DFT results

Formula, Symmetry, System, Theory, Remark, Result
monoclinic W6C5, C2/m, -, DFT-PBE, -, density of states within about 0.4 eV of the Fermi level 0.334 states/eV per atom
orthorhombic Sn, Cmce, -, MS2, -, density of states within about 0.4 eV of the Fermi level 0.543 states/eV per atom
cubic MgCu4Sn, F-43m, -, WC, -, density of states within about 0.4 eV of the Fermi level 0.159 states/eV per atom
hexagonal ZrTaB4, P6/mmm, "neutral Ta vacancy (V_Ta), 24-atom simulation cell", DFT (LDA), -, density of states within about 0.4 eV of the Fermi level 0.131 states/eV per atom
romarchite (SnO), -, "H on the O site (H_O), 25% H doping, -0.75% biaxial strain in the (001) plane", PBE+D3(BJ), -, density of states within about 0.4 eV of the Fermi level 0.305 states/eV per atom
orthorhombic Ti2CrN3, Immm, "Bi on the Ti site (Bi_Ti), 10% Bi substitution", DFT-PBE, -, density of states within about 0.4 eV of the Fermi level 0.379 states/eV per atom; spin polarisation near the Fermi level -11.21 %; net spin moment of the cell 9.22 μB; largest spin moment on one atom 2.242 μB
trigonal HfTaNb2N4, P3m1, "C on the N site (C_N) (next to 3 Hf and 3 Nb), 1 in every 16 substituted", DFT-PBEsol, -, density of states within about 0.4 eV of the Fermi level 0.238 states/eV per atom
Ru2Ir2CuAl3, I-4m2, -, TPSS, -, density of states within about 0.4 eV of the Fermi level 0.724 states/eV per atom
trigonal TiTa2NbCo8, P3m1, "neutral Ta vacancy (V_Ta) (next to 12 Co, 3 Nb and 1 Ti), 36-atom simulation cell", DFT-r2SCAN, doubtful, density of states within about 0.4 eV of the Fermi level 1.149 states/eV per atom; spin polarisation near the Fermi level -22.99 %; net spin moment of the cell 28.52 μB; largest spin moment on one atom 1.588 μB
Ti3Pb, P63/mmc, "Mg substituting for Pb, under +1.2% of biaxial strain in the (0001) plane, 16.7% Mg", DFT-PBE, -, density of states within about 0.4 eV of the Fermi level 1.265 states/eV per atom
trigonal HfWC, P3m1, "neutral W vacancy (V_W), 27-atom simulation cell", DFT-PBEsol, -, density of states within about 0.4 eV of the Fermi level 0.497 states/eV per atom
Al3GaAs4, Pm-3m, -, SCAN, -, density of states within about 0.4 eV of the Fermi level 0.381 states/eV per atom
Sn2S3Te, P3m1, "neutral S vacancy (site 3 of 3), 24-atom cell", PBE+D3(BJ), -, density of states within about 0.4 eV of the Fermi level 0.269 states/eV per atom
hexagonal WVO4, P-6m2, -, PBE+D3(BJ), -, density of states within about 0.4 eV of the Fermi level 0.258 states/eV per atom; spin polarisation near the Fermi level -31.49 %; largest spin moment on one atom 0.538 μB
trigonal HfZr2N3, P-3m1, "Nb on the Zr site (Nb_Zr), 1 in every 8 substituted", DFT-PBEsol, -, density of states within about 0.4 eV of the Fermi level 0.334 states/eV per atom
W6Re, P-1, "Mn substituting for Re, 1 in 4", DFT-PBEsol, -, density of states within about 0.4 eV of the Fermi level 0.601 states/eV per atom; spin polarisation near the Fermi level 8.42 %; net spin moment of the cell 2.688 μB; largest spin moment on one atom 2.450 μB
monoclinic TaWMoP3, Cm, "C on the P site (C_P) (next to 1 Mo, 3 Ta and 2 W), 5.56% C substitution", vdW-DF-C09, -, density of states within about 0.4 eV of the Fermi level 0.427 states/eV per atom
monoclinic WMo3SeTe7, Pm, -, vdW-DF-cx, -, density of states within about 0.4 eV of the Fermi level 0.342 states/eV per atom
rock-salt SnP, Fm-3m, -, DFT-PBE, doubtful, density of states within about 0.4 eV of the Fermi level 0.344 states/eV per atom
tetragonal Ti6GaAlC2, P4/mmm, "Mg on the Ti site (Mg_Ti) (site 3 of 3), 4.17% Mg substitution", DFT-PBEsol, -, density of states within about 0.4 eV of the Fermi level 0.633 states/eV per atom
cubic NbMn2Al, Fm-3m, "neutral Nb vacancy (V_Nb), 32-atom simulation cell", DFT-PBE, -, density of states within about 0.4 eV of the Fermi level 0.749 states/eV per atom; spin polarisation near the Fermi level -62.67 %; net spin moment of the cell 20.98 μB; largest spin moment on one atom 2.032 μB
cubic Ge7C, P-43m, -, PBE+D3(BJ), -, density of states within about 0.4 eV of the Fermi level 0.125 states/eV per atom
trigonal Ba3N, P-31m, -, DFT-PBEsol, -, density of states within about 0.4 eV of the Fermi level 0.857 states/eV per atom
corundum-type Ti2O3, R-3c, -, PW91, doubtful, density of states within about 0.4 eV of the Fermi level 0.474 states/eV per atom